Formula  Case  Method  Remark  Log10 of the rate constant of the reaction from the adsorbed state in s⁻¹ (250 °C)
amorphous HfO2 with 6.7 OH per nm², carrying the product of Ru(chd)(CO)3 → Ru(chd)(CO)2* + CO  reaction Ru(chd)(CO)2* + H2 → RuH(CO)2(chd·H)* (and then RuC8H10O2 leaves to the gas), 1.19 nm² cell, gas at 10 Pa  transition-state theory on rev-vdW-DF2//r2SCAN+rVV10  not checked against measurements; a higher saddle may lie on the way; a lower path may exist; one patch of a glass that a learned potential made  5.1